{"formula": "Cr2InTi", "sg": "#129", "xc": "r2SCAN meta-GGA", "crystallographic density D_x [g/cm3]": 6.67, "formation energy with respect to competing phases [meV per atom]": 135, "cohesive energy E_c [eV atom⁻¹]": 3.51, "density of states at the Fermi level [per eV per atom]": 0.38}
{"formula": "Al3Fe2Zn (102) surface", "sg": "#98", "xc": "r2SCAN meta-GGA", "surface energy per unit area [J/m2]": 1.74}
{"formula": "AgMg2F6", "sg": "C2/m", "xc": "r2SCAN meta-GGA", "computed energy band gap [eV]": 0.84}
{"formula": "Si3SrW5", "sg": "#129", "xc": "r2SCAN meta-GGA", "net spin moment [μ_B/atom]": 0.00}
{"formula": "Fe2O4Pb", "sg": "#82", "xc": "HSE06 hybrid DFT", "max. atomic moment [Bohr magnetons]": 3.74, "net magnetization [T]": 0.00, "energetic preference for ferromagnetism over the lowest-lying alternative ordering [meV per magnetic atom]": -301}
{"formula": "AlB4C4Li", "sg": "#186", "xc": "r2SCAN meta-GGA", "ΔH_f [eV atom⁻¹]": -0.18}
{"formula": "AlFe2Pa (110) surface", "sg": "#225", "xc": "r2SCAN meta-GGA", "E_vac − E_F [eV]": 3.27}
{"formula": "CuSiO3", "sg": "Pmc21", "xc": "r²SCAN+U", "max. atomic moment [Bohr magnetons]": 0.73, "net magnetization [T]": 0.00, "energetic preference for ferromagnetism over the lowest-lying alternative ordering [meV per magnetic atom]": -1}